First-principles data

formula & space group & case & method & result \\
\hline
tetragonal ZnTi$_2$GeS$_6$ & I4$_1$/amd, #141 & - & r²SCAN+rVV10 & density 3.62 g/cm³; energy above competing phases 43 meV/atom; cohesive energy 4.53 eV/atom; states at Fermi level 0.05 per eV per atom \\
tetragonal SrCu$_4$O$_3$ & I4$_1$/amd, #141 & - & DFT-r2SCAN & computed band gap 0.0 eV \\
orthorhombic Sr$_2$Y$_2$O$_5$ & Pbam, #55 & - & DFT-r2SCAN & volume 16 Å³/atom \\
monoclinic Li$_3$CaTeI$_3$ & Pm, #6 & - & DFT-r2SCAN & net magnetic moment 0.0 μB/atom \\
HfRu5Cu2 & Pma2 & - & DFT-r2SCAN & formation energy 0.0 eV/atom \\
rhombohedral NaSrGeNbO$_6$ & R3, #146 & - & the RPA on the bulk modulus (on PBEsol's orbitals) & bulk modulus by the RPA 182 GPa \\
FeVF4 & Cmmm & - & r²SCAN+U & largest atomic moment 3.46 μB; magnetisation 0.16 T; lead of parallel spins over the best other order -19.5 meV per magnetic atom \\
orthorhombic P$_3$O$_7$ & Pnma, #62 & (100) surface & r²SCAN+rVV10 & surface energy 0.2 J/m2 \\
Cu4ZnMn2O8Te & C2/m & - & r²SCAN+U & density 5.56 g/cm³; energy above competing phases 73 meV/atom \\
MoNi3As3 & P1 & - & r²SCAN+rVV10 & volume 14 Å³/atom \\
Ta2Nb2C3 & C2/m & - & DFT-r2SCAN & formation energy -0.7 eV/atom \\
rhombohedral ordered In$_{2.5}$Al$_{0.5}$O$_2$ & R$\bar{3}$m, #166 & - & DFT-r2SCAN & formation energy -1.6 eV/atom \\